DFT results

Q: What does a mean-field microkinetic model on RPBE//rev-vdW-DF2 (worse than guessing on published processes) give for thermal ALD of rhodium on (111)-oriented rhodium by consecutive exposures to Rh(C2H4)2(acetylacetonate), O2 and H2 (doses: 10 Pa for 2 s then 100 Pa for 10 s then 100 Pa for 10 s, with 5 s purges, acac: acetylacetonate) (remark: this model missed its lab check; the model has no sink for the precursor's carbon, so any that stays limits growth; etching; that may be false, as this functional puts deposition too far uphill; the outcome rests on a by-product's vapour pressure, which is very unsure; etching may be this functional's error)?
A: The net per-cycle Rh growth at 400 °C is -1.5 atoms/nm².